crystal & space group & system & functional & remark & result \\
\hline
tantalum(III) nitride & P$\bar{6}$m2, #187 & Ag diffusing by the vacancy mechanism, on N's site, paired with a vacancy of N, rich limits set by the pure elements or spontaneous vacancies, ignoring other compounds & optB86b-vdW on r2SCAN geometries & the same calculation in r2SCAN missed its lab check; may not be converged with the cell's size; an upper bound; diffusion in real samples may be far faster & activation energy of diffusion with equilibrium vacancies, Ta-rich 4.94 eV; activation energy of diffusion with equilibrium vacancies, N-rich 7.61 eV \\
amorphous In-Zn oxide (In:Zn = 1:1) & - & In atom (with a share of the trapped electrons; neighbours O at 2.13, 2.20, 2.25 and 2.26 Å; nearest metal In at 2.97 Å; 1.69 Å from the defect) at an O vacancy (charge 0; the missing O was bonded to 2 In and 1 Zn; nearest metals In at 1.7 Å, Zn at 1.7 Å, In at 1.8 Å, Zn at 3.4 Å and Zn at 3.5 Å) & r2SCAN & not checked against measurements; a learned potential made the glass; with the core hole its sign may differ & initial-state indium 1s core-electron binding energy minus its mean value in the film without defects 0.33 eV; In 1s BE shift (initial state only, same atom, defective minus pristine) 0.57 eV \\
bare Mo(110) versus amorphous SiO2 with 4.1 OH per nm² & - & initial uptake of (tert-butylimido)tris(dimethylamido)tantalum with no inhibitor, precursor at 10 Pa & transition-state theory on optB88-vdW//r2SCAN+rVV10 (no better than guessing on published processes) & r2SCAN+rVV10 missed its lab check on sticking probabilities; first steps on ideal surfaces, not a film's selectivity; one patch of a glass that a learned potential made; the slab has a lower form; this approach missed its lab check on selectivity; uptake on Mo(110) may be too high & log10(R_Mo(110)/R_SiO$_{2}$) for uptake at 150 °C 0.0; log10(R_Mo(110)/R_SiO$_{2}$) for uptake at 250 °C 0.0; log10(R_Mo(110)/R_SiO$_{2}$) for uptake at 350 °C 0.0 \\
isolated Cu adatom on Ru(0001) with 25% Pb in the top layer & - & - & PBEsol & the same calculation in r2SCAN+rVV10 missed its lab check on metal adatoms; the added element's arrangement is assumed & atomic adsorption energy with respect to the isolated atom (negative means binding) -3.324 eV \\
dehydrated amorphous SiO$_{2}$ surface exposing strained silicon atoms and bearing 1.4 free OH groups per square nanometer & - & N atom (bonded to H and 2 Si, and to Si of the surface) of intact adsorbed SiMe3(NHSiMe3), coverage 0.69 per nm² & r2SCAN ΔSCF on r2SCAN+rVV10 geometries & its lab check passed, but had no case like this; one small patch, and a learned potential made the glass; the surface is metastable, as it has a lower form & nitrogen 1s ionisation energy referred to the adsorbate-free surface's vacuum level after calibration against a single measured line 405.33 eV \\
ZrO$_{2}$ in the tetragonal P42/nmc structure with Gd replacing 6.25% of the cations, charge-balanced by vacancies on 1.56% of the O sites & - & clamped to the polar phase's (111) plane at -1% biaxial strain, in its own lowest orientation, one quasi-random Zr30Gd2O63 cell & HSE06 on r2SCAN+rVV10 geometries & not checked against measurements; 4f levels left out & shift of the highest occupied level from its position in the polar Pca2_1 film, using anion alignment -0.13 eV; CBM relative to the polar Pca21 film's CBM, anion-aligned 0.47 eV \\
gas-phase silylation WH2Cp2 + Si2H6 → WH(SiH3)Cp2 + SiH4 & - & - & PW6B95-D3(BJ)//ωB97X-D3(BJ) & not checked against measurements & enthalpy of reaction at 298 K -37.8 kJ/mol \\
BaAg2As2 & I4/mmm & r2SCAN structure & PBEsol + Boltzmann transport with a constant relaxation time & the same calculation in r2SCAN missed its lab check on Hall coefficients for a constant mean free path; the mean Hall coefficient's sign depends on the scattering that is assumed & normal Hall coefficient at 295 K (low field along a, negative for n-type conduction) 10.9 ×10⁻¹⁰ m³/C; R$_{H}$ (ordinary, B → 0, B ∥ c, T = 295 K, negative if electron-like) 5.14 ×10⁻¹⁰ m³/C; orientationally averaged weak-field ordinary Hall coefficient at 295 K 9.01 ×10⁻¹⁰ m³/C \\
gaseous MoI & - & - & PBE0-D3(BJ) & - & R(Mo-I), central atom-ligand 2.633 Å; central Mo atomic charge from intrinsic atomic orbitals 0.41 e; Q$_{Bader}$ of the central Mo 0.52 e \\
amorphous InGaZnO4 of low density (5.24 g/cm³) & - & Zn atom (bonded to 3 O; 2.33 Å from the defect) at interstitial H (charge -1; as a hydroxyl; nearest metals Zn at 2.3 Å, Zn at 2.6 Å, In at 2.9 Å, In at 3.0 Å and In at 3.3 Å) & r2SCAN & such values missed their lab check; a learned potential made the glass; metals trap two of the electrons, and in HSE06 such forms are almost never as stable as charge +1 & C_Q(⁶⁷Zn) 54.2 MHz; quadrupolar asymmetry parameter η$_{Q}$ 0.29 \\
a-In–Ga–Zn–O with cation ratio In:Ga:Zn = 1:4:1 & - & O atom (bonded to 2 Ga and 1 Zn; 3.49 Å from the defect) at interstitial H (charge -1; as a hydroxyl; nearest metals Ga at 2.4 Å, Zn at 2.6 Å, In at 2.8 Å, In at 2.9 Å and Ga at 3.2 Å) & HSE06 on r2SCAN geometries & such values missed their lab check; a learned potential made the glass; metals trap two of the electrons, and in HSE06 such forms are almost never as stable as charge +1 & electric quadrupole coupling constant C_Q of the O-17 nucleus 6.53 MHz \\
gas-phase ligand exchange InCp + AlH3 → InH + AlH2Cp & - & - & collision-limit rate theory on r2SCAN-D4//ωB97X-D3(BJ) & not checked against measurements; no saddle was found, and the real rate may be far lower; one step's saddle wasn't found in DFT & decadic logarithm of an upper limit on the reaction rate constant in cm³ per molecule per second at 100 °C in the high-pressure limit -20.1; decadic logarithm of an upper limit on the reaction rate constant in cm³ per molecule per second at 200 °C in the high-pressure limit -17.7; decadic logarithm of an upper limit on the reaction rate constant in cm³ per molecule per second at 300 °C in the high-pressure limit -16.1; decadic logarithm of an upper limit on the reaction rate constant in cm³ per molecule per second at 400 °C in the high-pressure limit -15.0 \\
wurtzite GaN & P63mc & Mn on Ga's site, charge +2, spin 1, about C3v symmetry, nucleus: Mn with 4 N at 1.81 Å, part of the defect and with the most spin & PBEsol on HSE06 geometries & not checked against measurements & e²Qq/h (⁵⁵Mn) 3.46 MHz \\
the gas-phase reaction BiH2(OMe) → BiH2 + OMe & - & - & CCSD(T)//PBE0-D3(BJ) & not checked against measurements & bond dissociation enthalpy (BDE) at 298 K 233.5 kJ/mol \\
gaseous GaH2Me & - & - & PBE0-D3(BJ) & - & R(Ga-H), central atom-ligand 1.560 Å; R(Ga-C), central atom-ligand 1.954 Å; central Ga atomic charge from intrinsic atomic orbitals 0.64 e; Q$_{Bader}$ of the central Ga 1.22 e \\
[WO$_{2}$(C$_{2}$H$_{3}$O$_{2}$)$_{2}$(OH)$_{2}$]²⁻ dissolved in water & - & distorted octahedral, singlet, ligand bound by 2 carboxyl O; ligand, in any protonation state: acetate & ωB97M-V/SMD//B3LYP-D4 with no outer waters & - & E$_{HOMO}$ -9.881 eV; LUMO energy level (E$_{LUMO}$, potentially a diffuse state) 0.954 eV; implicit-solvent free energy of solvation -787.2 kJ/mol; dipole moment μ about the centre of mass 1.72 D \\